Simulation summary

Crystal & Symmetry & Functional & Result \\
\hline
ScAg$_2$Zn$_9$ & R-3m & r²SCAN & mean Bader basin volume (Sc) 12.6 Å³; mean Bader basin volume (Ag) 19.3 Å³; mean Bader basin volume (Zn) 14.7 Å³ \\
Cs2Rb2HgSb2 & R-3m & r2SCAN+rVV10 shifted to the HSE06 gap & calculated onset above band gap 0.55 eV; onset of direct absorption at 10 per μm 2.31 eV; direct absorption at 589 nm 2.8 per μm; efficiency of an ideal solar cell 0.5 μm thick by direct absorption 17.1 % \\
CaZrF$_6$ & Cmme & r²SCAN & mean Bader basin volume (Ca) 12.0 Å³; mean Bader basin volume (Zr) 9.2 Å³; mean Bader basin volume (F) 13.5 Å³ \\
LaMg$_{12}$ & I4/mmm & r²SCAN & states at the Fermi level per eV per atom of its element (La 5d) 1.14; states at the Fermi level per eV per atom of its element (La 4f) 0.082 \\
Sr$_{12}$P$_5$N$_2$ & C2/m & r2SCAN+rVV10 & log moment slope with log volume -0.35; hydrostatic bulk modulus 39.2 GPa \\
KPb & I4$_1$/acd & r²SCAN & bulk modulus 13 GPa \\
V2Ga3Al4 & C2/m & r²SCAN & shear modulus 62.9 GPa; Young's modulus 161 GPa; Poisson ratio 0.28; density 5.27 g/cm³; hydrostatic bulk modulus 120 GPa; universal anisotropy index 1.2 \\
Na3MnH7 & Fmm2 & r²SCAN & mean electron effective mass 1.90 electron masses \\
PdPt$_5$Cu$_4$ & P4/mmm & r²SCAN & magnetisation 0.028 T; spin polarisation at Fermi level -9 % \\
La2GaSb & Cmcm & r2SCAN+rVV10 & states at the Fermi level 0.46 per eV per atom \\
SrIr$_3$Sn$_2$ & P6/mmm & r²SCAN & states at the Fermi level 0.40 per eV per atom \\
HoMn$_6$Sn$_6$ & P6/mmm & r²SCAN & volume 19.2 Å³ per atom \\
MnCr$_2$TiO$_6$ & R3 & r2SCAN+U & shear modulus 92.7 GPa; Young's modulus 242 GPa; Poisson ratio 0.31; density 4.91 g/cm³; hydrostatic bulk modulus 207 GPa; universal anisotropy index 0.03 \\
Sc$_2$NiB$_6$ & Pbam & r²SCAN & elastic constant (C11) 525 GPa; elastic constant (C12) 97.9 GPa; elastic constant (C13) 72.1 GPa; elastic constant (C22) 515 GPa; elastic constant (C23) 75.6 GPa; elastic constant (C33) 376 GPa \\
Y$_3$TiBi$_5$ & P6$_3$/mcm & r2SCAN+rVV10 & interband ε2 (3 eV) 16; interband ε2 (5 eV) 8.7 \\
TlCoMnS$_3$ & P2$_1$/m & r²SCAN & volume 22.3 Å³ per atom \\
LaGaGe & Cc & r²SCAN & electrons per atom (filled shells, Ga 4p) 2.1; band centre from the Fermi level (filled shells, Ga 4p) -3.27 eV; electrons per atom (filled shells, Ge 4s) 1.2; band centre from the Fermi level (filled shells, Ge 4s) -9.17 eV; electrons per atom (filled shells, Ge 4p) 2.8; band centre from the Fermi level (filled shells, Ge 4p) -3.14 eV \\
Sc$_3$Pt$_4$Al & P4/mmm & r²SCAN & width of hyperbolic range 0.00 eV; mean interband ε2 from 800 to 2500 nm 28 \\
BaP2TeO8 & C2/m & r²SCAN & electron mass (along b) 1.2 m_e; electron mass (at 14° from c) 1.8 m_e; electron mass (at 14° from the normal to the bc plane) 5.7 m_e \\
AuTeI & P21/c & r2SCAN+rVV10 & nearest neighbours (Au–Te) 2.65 Å; nearest neighbours (Au–I) 2.70 Å \\
Ga3AlO6 & P-1 & r²SCAN & field gradient Vzz (Al) 0.73 ×10²¹ V/m²; field gradient's asymmetry (Al) 0.27; quadrupole coupling size (Al) 2.60 MHz; highest NQR line (Al) 0.768 MHz \\
spinel Lu$_2$MnS$_4$ & - & r2SCAN shifted to the HSE06 gap & refractive index at long wavelengths 2.36; electronic permittivity 5.58; refractive index at 589 nm 2.49; onset of direct absorption at 1 per μm 3.43 eV; calculated onset above band gap 0.78 eV; onset of direct absorption at 10 per μm 3.90 eV \\
Ni3Ir7 & C2/m & r²SCAN & states at Fermi level with spin-orbit coupling 0.99 per eV per atom; cohesive energy with spin-orbit coupling 5.80 eV/atom \\
Sr$_2$Ni$_2$In & Immm & r²SCAN & interband ε2 (0.5 eV) 54; interband ε2 (0.75 eV) 26; interband ε2 (1 eV) 26; interband ε2 (1.25 eV) 26; interband ε2 (1.5 eV) 19; interband ε2 (2 eV) 14 \\
Ba$_4$PbS$_5$ & I4 & r2SCAN+rVV10 & electron mass (in the ab plane) 0.48 m_e; electron mass (along c) 0.52 m_e \\
Hg$_2$Mo$_2$O$_7$ & P2/c & r²SCAN & hole mass (along b) 1.2 m_e; hole mass (at 20° from a) 4.4 m_e; hole mass (at 20° from the normal to the ab plane) 9.7 m_e \\
CsLiZnPo$_2$ & I-4m2 & r2SCAN+rVV10 & electron density of states mass 0.13 m_e; effective density of conduction states at 300 K 1.2e+18 per cm³; distance to the next conduction band 1.45 eV; hole mass 0.88 m_e; hole density of states mass 2.4 m_e; effective density of valence states at 300 K 9.5e+19 per cm³ \\
RbFeIrAs$_2$ & I-4m2 & r²SCAN & states at the Fermi level per eV per atom of its element (Fe 3d) 0.19; states at the Fermi level per eV per atom of its element (Ir 5d) 0.16; states at the Fermi level per eV per atom of its element (As 4s) 0.005; states at the Fermi level per eV per atom of its element (As 4p) 0.079 \\
Pd$_6$ZnIn$_5$ & Immm & r²SCAN & shear modulus 34.8 GPa; Young's modulus 96.0 GPa; Poisson ratio 0.38; density 10.5 g/cm³; hydrostatic bulk modulus 135 GPa; universal anisotropy index 2.0 \\
Ba$_2$ZrSe$_4$ & P2$_1$/m & r2SCAN+rVV10 & electrons per atom (filled shells, Ba 5p) 6.0; band centre from the valence band top (filled shells, Ba 5p) -12.41 eV; electrons per atom (filled shells, Zr 4d) 2.8; electrons per atom (filled shells, Se 4p) 5.0; band centre from the valence band top (filled shells, Se 4p) -1.47 eV \\
Co2(AsO4)(OH) & Pnnm & r2SCAN+U & formation energy -1.39 eV per atom \\
KBiPo$_2$ & R-3m & r2SCAN+rVV10 & distance to the next valence band 0.00 eV \\